First-principles data

formula	system	method	remark	result
substitutional Mg on the Zn site with a paired O vacancy at the 180° domain boundary on the (21-30) plane in wurtzite ZnO	an IDB* with a kink every 2½ cells, whose step moves those kinks, charge 0, defect at (0.333, 0.667, 0) and (0.333, 0.667, -0.5) of the non-polar parent's cell, one defect per 89 Å² of wall	HSE06 on r2SCAN+rVV10 geometries	not checked against measurements	activation energy of the single wall step that crosses the defect, taken in the easier direction 0.133 eV; activation energy for the domain wall to step through the defect (harder direction) 0.408 eV; overall energy barrier for the domain wall to pass the defect, easier direction 0.591 eV; overall activation energy for the domain wall to cross the defect, harder direction 1.009 eV; intrinsic domain-wall motion barrier (no defect) for the same wall area 0.486 eV
reaction Ta((CH3)3CN)* → Ta(CH3C(CH2)(CH3)N)* + H* on N-terminated ε-TaN(10-11)	-	optB88-vdW//rev-vdW-DF2	this method puts whole depositions too far uphill	surface reaction energy ΔE, each adsorbate in its own cell -0.91 eV